At the r2SCAN+rVV10 level, a film of YSb(100) on B2O3(01-11) shows a shortest distance across of 2.36 Å and an interface dipole of 0.19 eV.

According to r2SCAN+rVV10, I4/mmm TiAl3(112) on R3c LiNbO3(11-20) has a shortest distance across of 1.80 Å and an interface dipole of -0.21 eV.

At the r2SCAN+rVV10 level, a film of WSi2(001) on Ca4Al6O13(100) shows a shortest distance across of 1.65 Å and an interface dipole of 0.70 eV.

At the r2SCAN+rVV10 level, a film of VIr3(111) on hexagonal BN(0001) shows a shortest distance across of 3.46 Å and an interface dipole of 0.94 eV.